DFT results

compound & system & method & remark & result \\
\hline
the aqueous cleavage of the Ti-N bond of Ti(NH2)3-NHTi(NH2)3 (a cluster model of a nitrogen-rich nitride of Ti) by acid hydrolysis with H3O⁺ & 3 further explicit waters, etchant at 1 mol/L, hydrolysis & LC-ωPBE-D3(BJ)/SMD//B3LYP-D4 & this method missed its lab check; includes the metal's uptake of water; the metal may hold too few waters; forms with a further bridge, which can be much lower, were left out & relative Gibbs energy of the pre-reactive complex (25 °C, separated reactants as zero) -544.7 kJ mol⁻¹; Gibbs free energy of activation for Ti–N bond cleavage at 25 °C relative to the separated reactants -493.6 kJ mol⁻¹; Gibbs free energy change from the separated reactants to the product complex at 25 °C -536.4 kJ mol⁻¹ \\
aqueous cleavage of the Si-O bond of Si(OH)2-O in the ring Si(OH)2O(SiH2O) (a cluster model of strained SiO2) by two HF & 3 further explicit waters, etchant at 1 mol/L, its parts already together, associative path & ωB97M-V/C-PCM//B3LYP-D4 & this method missed its lab check & relative Gibbs energy of the pre-reactive complex (25 °C, separated reactants as zero) 28.6 kJ mol⁻¹; ΔG‡(TS1) relative to separated reactants (Si–F formation + 4 H transfers, 25 °C) 41.1 kJ mol⁻¹; ΔG(separated reactants → intermediate adduct) at 25 °C -6.4 kJ mol⁻¹; Gibbs free energy change from the separated reactants to the product complex at 25 °C -95.9 kJ mol⁻¹ \\